According to PBEsol on r2SCAN+rVV10 geometries, a (110)-oriented SrTiO3/SrSnO3 perovskite superlattice (P21 structure at zero stress, 1 + 1 cation planes per period, a ≤ b (pseudocubic)) (remark: not checked against measurements) has an average Born effective charge of Ti along the a axis of 5.73 e, a bb component of the Born effective charge tensor averaged over Ti sites of 5.79 e, a Born effective charge along c averaged over all Ti ions of 5.75 e, an average Born effective charge of O along the a axis of -2.63 e, a bb component of the Born effective charge tensor averaged over O sites of -2.65 e and a Born effective charge along c averaged over all O ions of -2.52 e.

At the PBEsol on r2SCAN+rVV10 geometries level, anatase-phase TiO2 with 1 Ti replaced by Sc and 1 O replaced by Cl in a cell of 16 formula units (zero-stress geometry in Pm, lowest-energy atomic arrangement found, directions of the perfect anatase cell, taking a ≤ b) (remark: not checked against measurements) shows an average Born effective charge of Ti along the a axis of 6.31 e, a bb component of the Born effective charge tensor averaged over Ti sites of 6.15 e, a Born effective charge along c averaged over all Ti ions of 5.63 e, an average Born effective charge of Sc along the a axis of 4.87 e, a bb component of the Born effective charge tensor averaged over Sc sites of 4.01 e and a Born effective charge along c averaged over all Sc ions of 4.24 e.

At the PBEsol on r2SCAN+rVV10 geometries level, perovskite (BaTiO3)_8 containing 2 Ba-site Ca and 2 Ti-site Hf (SG Cm, 1 SQS, stress = 0, pseudocubic a ≤ b ≤ c) (remark: not checked against measurements) shows an average Born effective charge of Ti along the a axis of 6.15 e, a bb component of the Born effective charge tensor averaged over Ti sites of 6.15 e, a Born effective charge along c averaged over all Ti ions of 5.21 e, an average Born effective charge of Hf along the a axis of 6.55 e, a bb component of the Born effective charge tensor averaged over Hf sites of 6.55 e and a Born effective charge along c averaged over all Hf ions of 5.90 e.

At the PBEsol on r2SCAN+rVV10 geometries level, perovskite CaTiO3 with 1 Ca replaced by Cd in a supercell of 8 formula units (stress-free, space group Pm, pseudocubic axes a ≤ b ≤ c) (remark: not checked against measurements) shows an average Born effective charge of Ti along the a axis of 6.95 e, a bb component of the Born effective charge tensor averaged over Ti sites of 6.90 e, a Born effective charge along c averaged over all Ti ions of 6.67 e, an average Born effective charge of O along the a axis of -3.13 e, a bb component of the Born effective charge tensor averaged over O sites of -3.12 e and a Born effective charge along c averaged over all O ions of -3.04 e.